| Compound | Space group | Case | Theory | Remark | Work function [eV] |
|---|---|---|---|---|---|
| BiIn3Te6 | - | neutral In vacancy (5-fold site) in a sheet, 40-atom cell | PBEsol | doubtful: the cells may differ in a second way, such as a distortion that only some of them made, so their differences needn't come from the stated change | 4.27 |
| L12 TiRh3(111) surface | - | 13.2 Å film | MS-PBEl | - | 4.55 |
| RhCo | P4/mmm | (110) surface, 9.2 Å film | r²SCAN | - | 4.74 |
| TiAgAl2(110) surface | P4mm, tetragonal | 6.3 Å film | r2SCAN+SOC | - | 4.17 |
| TiVMoCo(110) surface | P4mm, tetragonal | 4.3 Å film | r²SCAN | - | 4.35 |
| CdVO3(100) surface | Pnma, orthorhombic | 14.3 Å film | PBEsol | - | 3.55 |
| CoNi(001) surface | C2/m, monoclinic | 11.3 Å film | PBEsol | - | 5.03 |
| LaRhSn2(001) surface | Cmcm, orthorhombic | 6.9 Å film | r2SCAN+SOC | - | 4.03 |
| CaPdAuGa2 | P4/nmm | (100) surface, 4.2 Å film | PBEsol | - | 3.67 |
| BaTiNiAs2(100) surface | I-4m2, tetragonal | 12.0 Å film | vdW-DF-cx | - | 3.46 |
| CV2 | - | (110)-oriented film, about 7 Å thick, with Mo for the outermost V | PBEsol | - | 3.51 |
| RuCoGaGe | F-43m | (110) surface, 6.2 Å film | r²SCAN | - | 4.83 |